Computed values

[HSE06+D3] Hf3Ti2Se10 in C2/m: unit-cell edge length a = 22.84 Å, lattice parameter b = 3.669 Å, c = 8.872 Å, density = 6.483 g/cm3, average nearest-neighbor distance = 2.590 Å, angle between the a and c axes of the conventional cell = 101.7 deg
[r2SCAN] magnesium carbide Mg2C3 in Pnnm, Ni-for-Mg substitution, 25% Ni: unit-cell edge length a = 5.087 Å, lattice parameter b = 6.491 Å, c = 3.535 Å, average distance from the impurity site to the 5 nearest atoms = 2.131 Å, change in cell volume per atom = -6.447 %